{"compound": "Mn6O", "space_group": "P-31m", "system": "-2.25% uniaxial strain along [11-20]", "method": "CHGNet 0.3.0 (machine-learned potential)", "remark": "doubtful: it relaxed to a cell whose proportions differ from the given one's by over 8%", "cell volume per atom [Å3/atom]": 10.2}
{"compound": "TaYN2O", "space_group": "P21/c", "method": "DFT (PBEsol)", "formation energy from the elements [eV per atom]": -2.09}
{"compound": "Sr2NiAuAl4", "space_group": "Amm2", "method": "r2SCAN meta-GGA", "largest Al–ligand distance in the first coordination shell [Å]": 2.997}
{"compound": "SbNi2GaO6", "space_group": "R3", "method": "evGW0@r2SCAN", "theoretical band gap [eV]": 3.03}
{"compound": "BaLaPt", "space_group": "P4/nmm", "method": "WC", "remark": "doubtful", "mean density of states in a window of roughly ±0.2 eV centred on E_F [states/eV per atom]": 1.010}
{"compound": "W2TiO8", "space_group": "P-3m1", "method": "rev-vdW-DF2", "m_e* [m_e]": 0.87}
{"compound": "InSiO3", "space_group": "P-31m", "method": "SevenNet-l3i5 (machine-learned potential)", "cell volume per atom [Å3/atom]": 14.1}
{"compound": "C9H5N", "space_group": "P-1", "system": "-0.75% equibiaxial strain in (001)", "method": "non-SCC DFTB+LJ (tight binding)", "theoretical E_g^dir [eV]": 3.934}
{"compound": "Ca2CrP3", "space_group": "P-1", "system": "-3% biaxial strain in the (001) plane", "method": "PBEsol+DMFT", "largest screened d-shell local moment in the paramagnetic phase [Bohr magnetons]": 0.520, "largest unscreened (instantaneous) d-shell local moment [Bohr magnetons]": 2.020, "quasiparticle mass enhancement": 1.365}
{"compound": "GaCu2PdSc4", "space_group": "R-3m", "system": "+1% equibiaxial strain in (11-20)", "method": "DFT (PBEsol)", "cell volume per atom [Å3/atom]": 17.4}
{"compound": "RuTlCsBr6", "space_group": "F-43m", "method": "AM05", "theoretical band gap [eV]": 0.00}
{"compound": "GaCr2VB4", "space_group": "Pmmm", "method": "DFT (PBEsol)", "formation energy from the elements [eV per atom]": -0.55}
{"compound": "Bi2FeF8", "space_group": "C2/m", "system": "+0.5% equibiaxial strain in (001)", "method": "HSE06 hybrid DFT", "theoretical band gap [eV]": 3.17}
{"compound": "alpha-lead(II) oxide", "method": "HISS", "theoretical band gap [eV]": 2.15, "experiment": "band gap = 1.92 eV (α-PbO litharge, tetragonal)"}
{"compound": "MgFeMnV", "space_group": "P42/mmc", "method": "r2SCAN meta-GGA", "remark": "doubtful", "cell volume per atom [Å3/atom]": 14.9}
{"compound": "TaAu6Ag", "space_group": "C2/m", "method": "SevenNet-l3i5 (machine-learned potential)", "formation energy from the elements [eV per atom]": -0.03}
{"compound": "antiperovskite InSc3N", "space_group": "Pm-3m", "system": "+2.4% biaxial strain in (111), no Poisson relaxation", "method": "r2SCAN-L", "mean density of states in a window of roughly ±0.2 eV centred on E_F [states/eV per atom]": 0.539, "energy difference ΔE with respect to the unstrained lattice [meV atom⁻¹]": 15.66, "mean in-plane stress (negative in compression) [GPa]": 6.083}
{"compound": "Mo2VTiO6", "space_group": "R3", "system": "uniaxial strain ε = -2% along [0001]", "method": "HSE06 hybrid DFT", "remark": "doubtful", "highest spin magnetic moment among all atomic sites [Bohr magnetons]": 2.033}
{"compound": "TaW3Se8", "space_group": "P-6m2", "method": "r2SCAN+rVV10", "mean density of states in a window of roughly ±0.4 eV centred on E_F [states/eV per atom]": 0.203}
{"compound": "GaPdLaSi", "space_group": "Cmcm", "method": "PBEsol+DMFT", "largest screened d-shell local moment in the paramagnetic phase [Bohr magnetons]": 0.029, "largest unscreened (instantaneous) d-shell local moment [Bohr magnetons]": 0.794, "quasiparticle mass enhancement": 1.005}
{"compound": "C6H4ClNO2", "space_group": "P-1", "system": "at a pressure of 1.5 GPa", "method": "rVV10", "theoretical E_g^dir [eV]": 3.228}
{"compound": "anatase-type tin dioxide", "system": "at the lattice parameters of ZrO2", "method": "DFT (PBEsol)", "average nearest-neighbor distance ⟨d_NN⟩ [Å]": 2.073, "avg. NN distance at the Sn site (6 neighbors) [Å]": 2.089}
{"compound": "PbTi2N", "space_group": "R-3m", "method": "PET-MAD-S 1.6 (machine-learned potential)", "remark": "without LO-TO splitting", "ω_max(Γ) [cm^-1]": 500}
{"compound": "Sr3C", "space_group": "Cmme", "method": "DFT-LDA", "mean density of states in a window of roughly ±0.2 eV centred on E_F [states/eV per atom]": 1.127}